compound, symmetry, case, functional, remark, result
"hydroxylated monoclinic HfO2(-111), with 2.3 terminal OH and 2.3 bridging OH per nm²", -, "band of the Hf-O stretch of OH bonded to Hf (one mode per cell) at the reacting site before the step O-H* + MoOCl4 → O-MoOCl3* + HCl, 1.3 nm² cell", r2SCAN+rVV10, "not checked against measurements; other bonds also changed, which the equation doesn't show; less sure, as it couples to atoms that were held", IR intensity per cell with the field normal to the surface 26 km/mol
reactant complex of the gas-phase reaction MoH2Cp2 + Si(CH3)(OSiH3)3 → MoH2(CH3)Cp + Si(OSiH3)3(cyclo[CHCHCHCHCH]), -, singlet; second reactant: a molecular model of a methyl; surface modeled: a low-k organosilicate, r2SCAN-D4//ωB97X-D3(BJ), not checked against measurements, "H_rel (298 K, separated reactants as zero) -23.9 kJ/mol"
hafnon (hafnium silicate), -, "Ti substitutional on Hf, charge -2, spin 1, about Cs symmetry, nucleus: O with 1 Si at 1.60 Å, 1 Hf at 2.05 Å and 1 Ti at 2.30 Å, 2.3 Å from the atom with the most spin, mean of 2 alike", PBEsol on HSE06 geometries, -, ¹⁷O A_iso -0.79 MHz; anisotropic ¹⁷O hyperfine coupling constant b (A∥ = a + 2b) 0.33 MHz; ¹⁷O quadrupolar coupling constant CQ -2.96 MHz; ∫(ρ↑ − ρ↓) dV over the atom's Voronoi cell 0.018 electrons
wurtzite AlN, P63mc, "Ga on Al's site next to interstitial N, charge +2, spin 1/2, about C1 symmetry, nucleus: N with 1 N at 1.18 Å and 2 Al at 1.95 to 2.00 Å, part of the defect, 1.18 Å from the atom with the most spin", r2SCAN on HSE06 geometries, in a test radical the isotropic part was over 25% off the all-electron value, ¹⁴N Fermi contact hyperfine constant 6.93 MHz; axial part b of the ¹⁴N hyperfine interaction (A∥ = a_iso + 2b) 16.2 MHz
the gas-phase abstraction Pt(CH3)2(CO)2 + NH2 → Pt(CH2)(CH3)(CO)2 + NH3, -, -, PW6B95-D3(BJ)//ωB97X-D3(BJ), the same calculation in ωB97M-V missed its lab check on transition metals' reaction enthalpies, 298 K reaction enthalpy -39.7 kJ/mol
rutile (titanium dioxide), -, "W substitutional on Ti, charge 0, spin 1, about Cs symmetry, nucleus: W with 6 O at 1.87 to 1.99 Å, part of the defect, 3.61 Å from the atom with the most spin", DD-PBE0 on HSE06 geometries, -, ∫(ρ↑ − ρ↓) dV over the atom's Voronoi cell 0.591 electrons
titanium disilicide, Cmcm, Sb substitutional on Ti, optB86b-vdW on r2SCAN geometries, not checked against measurements, dissolution energy of Sb with elemental bulk Sb and Ti as reference states 6.16 eV
amorphous In-Zn oxide (In:Zn = 2:1), -, "O atom (neighbours In at 2.04 Å (which has 4 O), In at 2.10 Å (5 O), In at 2.34 Å (5 O), In at 2.47 Å (6 O); 2.39 Å from the defect) at an O vacancy (charge +2; the missing O was bonded to 3 In and 1 Zn; nearest metals In at 2.3 Å, In at 2.3 Å, In at 2.6 Å, Zn at 2.7 Å and In at 3.3 Å), 1 eV broadening, energy scale calibrated to ZnO's measured peak", r2SCAN with a full core hole, not checked against measurements; a learned potential made the glass; includes a lasting rearrangement of the glass, "σ_peak (O K-edge absorption, 1st of 3 peaks) 1.23 Mb; X-ray absorption cross-section σ at the 2nd of 3 O K-edge peaks 0.66 Mb; O K-edge absorption cross section at the 3rd of 3 peaks 0.47 Mb"
Si(100)-(2×1) surface made up of H–Si–Si–OH dimers with all OH groups on one side of the row, -, "band of the N-C stretch of CH2 bonded to C and N (mixed with the N-C stretch of CH3 bonded to N; the higher in wavenumber of 2 such; 2 modes per cell) at the reacting site after the step O-H* + Hf(NEtMe)4 → O-Hf(NEtMe)3* + HNEtMe, 1.2 nm² cell", r2SCAN+rVV10, not checked against measurements; the product may have lower forms, IR intensity per cell with the field normal to the surface 32 km/mol
Si3H8* → SiH3SiH2SiH2* + H* on the Si-terminated CoSi2(111) surface with 3.6 CO/nm² preadsorbed, -, 1.12 nm² cell, harmonic transition-state theory on optB88-vdW//rev-vdW-DF2, the same calculation in rev-vdW-DF2 missed its lab check on clean surfaces' barriers, "lg(k_fwd/s⁻¹) at 200 °C 4.9; lg(k_fwd/s⁻¹) at 300 °C 6.1; lg(k_fwd/s⁻¹) at 400 °C 6.9; log10 of the reverse rate coefficient in s⁻¹ per surface site at 300 °C, for unit coverages of the reacting species 3.8; log10 of the reactive sticking probability at 300 °C, assuming no blocking by the layer -5.3"
Ni(PF3)4 on the Ni/Si-terminated (111) surface of NiSi at an initial PF3 coverage of 1.9 nm⁻², -, 1.54 nm² cell, rev-vdW-DF2, -, total net Bader charge summed over the adsorbate atoms -0.10 e; Δφ on adsorption -0.07 eV; wavenumber of the stiffest harmonic adsorbate mode 895 cm⁻¹
"aqueous conversion of [Hf(HPO4)(H2PO4)(OH)3(H2O)]²⁻ (distorted octahedral, singlet, ligand bound by 2 phosphoryl O, protonated at phosphoryl O ×3) to [Hf(HPO4)2(OH)2]²⁻ (octahedral, singlet, ligand bound by 4 phosphoryl O, protonated at phosphoryl O ×2)", -, "balanced by liquid water; ligand, in any protonation state: phosphate", PBE0-D3(BJ)/SMD//B3LYP-D4 with no outer waters, not checked against measurements, "standard Gibbs energy change (ΔG°, 25 °C) 1.4 kJ/mol"